First-principles data

With optB88-vdW//rev-vdW-DF2, we obtain for MoOI2_ads on molybdenum (110) (remark: the same calculation in rev-vdW-DF2 missed its lab check on binding energies; some starts fell apart, so it may be short-lived) a G_ads (harmonic), 10 Pa, 200 °C of -4.58 eV, a G_ads (harmonic), 10 Pa, 300 °C of -4.27 eV and a G_ads (harmonic), 10 Pa, 400 °C of -3.97 eV.